DyCu2Si2 (I4/mmm): theory against experiment

### Lattice constant c
| source | value | notes |
|---|---|---|
| measured | 9.962 Å | ThCr2Si2 type, powder, 300 K, X-ray diffraction |
| PBEsol | 9.934 Å | calculated |

### Lattice constant a
| source | value | notes |
|---|---|---|
| measured | 3.965 Å | ThCr2Si2 type, powder, 300 K, X-ray diffraction |
| PBEsol | 3.925 Å | calculated |